[PBEsol ΔSCF on r2SCAN+rVV10 geometries] clean Pd(111) surface, surface Pd atom (bonded to 9 Pd, and to N and 3 Si of the adsorbate; 0.1 Å below the adsorbate-free surface's top heavy atom) beside reacted trisilylamine (split into H6NSi3 (on Pd) and 3 × H (on Pd)), adsorbed at an areal density of 0.95/nm² (remark: its lab check passed, but had no case like this; other products may be lower): Pd 3d5/2 binding energy (referenced to the Fermi level, calibrated to one measured line) = 335.46 eV, EB(Pd 3d5/2) − EB(substrate Pd 3d5/2) = 0.37 eV